| Compound | Space group | Case | Method | Result |
|---|---|---|---|---|
| gadolinium trihydride (GdH3) | P-3c1 | - | r2SCAN | electron mass m* in the basal (ab) plane 0.47 mₑ; electron mass parallel to the c-axis 0.55 mₑ |
| Ba1 Ga4 La1 | Immm | - | r2SCAN | average interband ε₂ between 800 and 2500 nm 27 |
| C7H5Br2NS | P21/c | - | r2SCAN | bandgap (r2SCAN, SOC not included) 2.98 eV |
| La2RuRh4B4 | Fmmm | 99Ru Mössbauer spectrum | r2SCAN | isomer shift at Ru nuclei with respect to a metallic Ru absorber -0.17 mm/s; signed quadrupole coupling constant (QCC) of Ru 0.60 mm/s; principal EFG component V_zz at the Ru site 7.81 ×10²¹ V/m²; quadrupole asymmetry parameter for ruthenium 0.97 |
| Cl6 Na1 Os1 Tl1 | C2 | - | r2SCAN+rVV10 | effective mass of electrons at an angle of 21° to [10−1] 9.0 mₑ; effective mass of electrons at an angle of 17° to [101] 11 mₑ; electron m* (∥ b) 12 mₑ |
| bromotrifluoromethane (CBrF3) | P21/c | - | r2SCAN+rVV10 shifted to the HSE06 gap | refractive index n (λ → ∞) 1.53; electronic contribution to the dielectric constant 2.35; refractive index at 589 nm 1.55; zero-frequency electronic birefringence Δn(0) 0.094; birefringence at a wavelength of 589 nm 0.101; Abbe's number 57 |
| ScZrNiZn | F-43m | - | r2SCAN | Sc 3d partial density of states at the Fermi level per eV per Sc atom 0.82; Zr 4d partial density of states at the Fermi level per eV per Zr atom 1.28; Ni 3d partial density of states at the Fermi level per eV per Ni atom 0.58; Zn 3d partial density of states at the Fermi level per eV per Zn atom 0.016 |
| Au1 Ga2 Pd3 | Ibam | - | r2SCAN | DOS(E_F) 0.25 per eV per atom |